Simulation summary

crystal & space group & case & theory & remark & result \\
\hline
SbO(PO4) & C2/c & at 300 K & r2SCAN meta-GGA & - & median mean free path of heat carriers 32 nm; median speed of heat-carrying phonons 3.4 km/s; median lifetime of heat-carrying phonons 8.1 ps \\
potassium neodymium telluride KNdTe$_2$ & R$\bar{3}$m, rhombohedral & electrons in the conduction band & r2SCAN with spin–orbit coupling & - & Seebeck coefficient (1e+18 cm⁻³ doping, 600 K) -620 μV/K; Seebeck coefficient (1e+19 cm⁻³ doping, 600 K) -422 μV/K; Seebeck coefficient (1e+20 cm⁻³ doping, 600 K) -231 μV/K; Seebeck coefficient (1e+21 cm⁻³ doping, 600 K) -83 μV/K \\
Cu$_2$ZnSiTe$_3$S & Cm, monoclinic & - & r2SCAN meta-GGA & - & average volume per atom 24.2 A^3/atom \\
copper indium selenide CuInSe$_2$ & P3m1, trigonal & evaluated at temperature T = 300 K & r2SCAN+rVV10 & - & upper cut-off frequency enclosing 50% of the integrated spectral thermal conductivity κ(ω) 32 cm⁻¹; upper cut-off frequency enclosing 90% of the integrated spectral thermal conductivity κ(ω) 62 cm⁻¹ \\
Bi2Te2O5(TeO3)2 & P21/c & - & r2SCAN meta-GGA & - & mean energy of the longitudinal polar phonons 43 meV \\
barium iron uranium oxide Ba$_2$FeUO$_6$ & Fm$\bar{3}$m, cubic & evaluated at temperature T = 300 K & r2SCAN+U & - & percentage ratio of third-order to harmonic forces under classical thermal sampling 14; percent 4-phonon contribution to τ⁻¹ of heat-carrying phonons 13; percentage of lattice thermal conductivity from wave-like tunnelling 8 \\
vanadium aluminum carbide V$_6$Al$_2$C & Immm, orthorhombic & - & r2SCAN meta-GGA & - & average volume per atom 13.0 A^3/atom \\
CdIn4As4Se & R3m & at 300 K & r2SCAN+rVV10 & - & phonon frequency below which 50% of the heat is carried for a grain size of 100 nm 52 cm⁻¹; phonon frequency below which 90% of the heat is carried for a grain size of 100 nm 108 cm⁻¹ \\
Tl2TeI6 & P21/c & - & r2SCAN+rVV10 & - & constant-volume specific heat (Cv, 298 K) 0.171 J g⁻¹ K⁻¹ \\
hexagonal perovskite RbMgH$_3$ & P6$_3$/mmc, hexagonal & - & r2SCAN meta-GGA & without LO-TO splitting & ω$_{max}$(Γ) 1332 cm⁻¹ \\
ZnIn$_4$P$_4$S & R3m, rhombohedral & electrons in the conduction band & r2SCAN with spin–orbit coupling & - & Seebeck coefficient (1e+18 cm⁻³ doping, 600 K) -305 μV/K; Seebeck coefficient (1e+19 cm⁻³ doping, 600 K) -134 μV/K; Seebeck coefficient (1e+20 cm⁻³ doping, 600 K) -45 μV/K \\
La3CuSnS7 & P63 & - & r2SCAN meta-GGA & - & u$_{rms}$,∥c(La, 298 K) 0.103 Å; √⟨u_⊥c²⟩ of La at 298 K 0.088 Å; u$_{rms}$,∥c(Cu, 298 K) 0.157 Å; √⟨u_⊥c²⟩ of Cu at 298 K 0.095 Å; u$_{rms}$,∥c(Sn, 298 K) 0.081 Å; √⟨u_⊥c²⟩ of Sn at 298 K 0.100 Å \\